Calculated properties

| compound | system | theory | remark | result |
|---|---|---|---|---|
| monoclinic (P21/c) Hf0.5Zr0.5O2 with Zn on 6.25% of the cation sites and compensating vacancies on 3.12% of the O sites | stress-free, one quasi-random Hf15Zr15Zn2O62 cell | LDA | - | one third of the trace of the static dielectric tensor at fixed strain 18.0; smallest principal component of the clamped static dielectric tensor 15.2; middle principal static relative permittivity at fixed strain 18.8; maximum principal static dielectric constant, strain-clamped 19.9 |
| N in place of one Si atom in the top plane of the Si/Ti-terminated Ti5Si3(0001) surface | - | r2SCAN+rVV10 on rescaled rev-vdW-DF2 geometries | the same calculation in rev-vdW-DF2 missed its lab check on pure metals; the slab may have a lower magnetic state | substitutional impurity formation energy (μ_N set by gaseous NH3 minus 3/2 H2, μ_Si by bulk solid Si) -0.50 eV; E_seg (vs. equivalent site 5.1 Å deep, negative when this site is preferred) -2.47 eV |
| MoSe2(bottom)/MoSe2(middle)/WSe2(top) trilayer in AbA CaC AcA registry | stacking sequence read from the bottom up, capital letters denote anions, lattice-matched by strain | optB86b-vdW | not checked against measurements | a 3.293 Å; per-interface interlayer cohesive energy 25.17 meV/Å^2; electrostatic potential offset between vacuum plateaus (top minus bottom) 92.0 mV; 2D electric polarization along the upward surface normal 0.815 pC/m |
| the aqueous equilibrium [WO2(C2H4O2)(OH)2(H2O)] + C2H4O2 ⇌ [WO2(C2H4O2)2(OH)2] + H2O | ligand, in any protonation state: acetate | ωB97M-V/SMD//B3LYP-D4 with no outer waters | not checked against measurements, and ωB97M-V/SMD's mean absolute error on binding constants is 8.1 log units | log Keq at 25 °C -2.0; standard reaction free energy ΔG° at 25 °C 11.3 kJ mol⁻¹ |